Calculated properties

Ga2Ge2O7 (space group C2/m, no. 12) by DFT-HSE06 -> calculated energy gap 4.47 eV
VFe4Pd (space group F-43m, no. 216) by DFT-PBEsol (remark: doubtful) -> lowest zone-center optical phonon frequency (negative if imaginary) 142.1 cm-1
In2Al2N3As (space group Pm), -1% biaxial strain in the (001) plane by r2SCAN+SOC -> mean atomic volume 15.1 Å^3/atom
In5PAs3Sb (space group Imm2) by DFT-PBEsol -> G_VRH 25.27 GPa, Young's modulus E in the Hill approximation 65.61 GPa, ν (Hill average) 0.298, empirically estimated Vickers hardness 3.815 GPa, polycrystalline longitudinal elastic wave velocity vl 4.006 km/s, transverse acoustic velocity vT in polycrystalline form 2.147 km/s
LiLuSTe (space group P3m1) by DFT-HSE06 -> mean atomic volume 25.6 Å^3/atom
BaCa2S3 (space group Immm, no. 71) by GW (G₀W₀@PBEsol) -> calculated minimum direct energy gap 3.335 eV
stannite-type Cu2HgSnTe4 by DFT-r2SCAN -> cell length a 6.259 Å, cell length c 12.36 Å, mass density 6.561 g/cm³, average nearest-neighbor distance 2.643 Å [observed: a = 6.194 Å (tetragonal), density 6.81 g/cm³ (tetragonal, calculated from X-ray cell)]
Al4NPAs2 (space group P-42m, no. 111), +1% biaxial strain parallel to (001) by DFT-HSE06 -> cell length a 5.329 Å, cell length c 5.231 Å, mass density 3.384 g/cm³, average nearest-neighbor distance 2.158 Å, min. N–1NN distance 2.012 Å, longest N bond length in the first coordination shell 2.012 Å
Cs4BeP2 (space group R-3m) by DFT-r2SCAN -> mean atomic volume 40.9 Å^3/atom
LiTiZnGa (space group Pmmm, no. 47) by DFT-r2SCAN -> ΔHf -0.32 eV/atom
PbSe2 (space group I4/mcm, no. 140) by GFN1-xTB (tight binding) -> mean atomic volume 23.3 Å^3/atom
Ga2Al2S2TeSe3 (space group P1, no. 1) by MS2 -> calculated energy gap 2.48 eV
Zr2Se (space group P63/mmc, no. 194) by CHGNet 0.3.0 (machine-learned potential) -> lowest zone-center optical phonon frequency (negative if imaginary) 28.24 cm-1
VRuNi (space group P-6m2, no. 187) by optB86b-vdW -> density of states N(E) averaged over approximately EF ± 0.2 eV 1.004 states/eV per atom, average Fermi velocity 2.841 10⁵ m/s
kesterite Cu2ZnGeS4 by MS0 -> ΔHf -0.45 eV/atom
Pb2ZnSe3 (space group Cc) by DFT-PBEsol (remark: doubtful) -> ε∞ (isotropic average) 12.09, n_avg (long-wavelength limit, mean over directions) 3.477
CsCl-type PdIn by DFT-PBEsol -> incompressibility 137 GPa
NbV2CN2 (space group Amm2, no. 38) by SevenNet-0 (machine-learned potential) (remark: without LO-TO splitting) -> highest phonon wavenumber at q = 0 (without LO–TO splitting) 575 cm-1
Hf5Te (space group C2/m, no. 12) by DFT-r2SCAN -> ΔHf -0.16 eV/atom
GaAl2N3 (space group I-4m2, no. 119), under 3 GPa by DFT-PBEsol -> mean atomic volume 10.6 Å^3/atom
Ni2Si3 (space group P63/mmc) by DFT-PBEsol (remark: without LO-TO splitting) -> highest phonon wavenumber at q = 0 (without LO–TO splitting) 380 cm-1
NbAu (space group P21/m, no. 11) by PET-OMAD-S (machine-learned potential) (remark: without LO-TO splitting) -> highest phonon wavenumber at q = 0 (without LO–TO splitting) 225 cm-1
SrZn2AlSi (space group Imm2, no. 44) by optB86b-vdW -> ΔHf -0.35 eV/atom
Ti3Au (space group P4/mmm, no. 123) by MACE-MPA-0 (machine-learned potential) -> lowest zone-center optical phonon frequency (negative if imaginary) 100.8 cm-1